compound, method, remark, result
a-Nb0.9Al0.1O2.4 on gallium nitride, r2SCAN with hybrid band edges, a learned potential made the glass, valence-band edge of GaN above that of Nb0.9Al0.1O2.4 1.404 eV
"a-Al2O3 with a largely disordered NiPb metal gate, with 2 interfacial O atoms per nm²", r2SCAN with HSE06 band edges, a learned potential made the glass; doubtful, barrier height ΦBp 3.785 eV
crystalline Hf3ZrN4 on amorphous HfO2 with 7 O/nm² between them, r2SCAN with HSE06 band edges, a learned potential made the glass; doubtful, barrier height ΦBp 3.659 eV
a-Si2Y2O7 on gallium nitride, r2SCAN with hybrid band edges, a learned potential made the glass, valence-band edge of GaN above that of Si2Y2O7 1.526 eV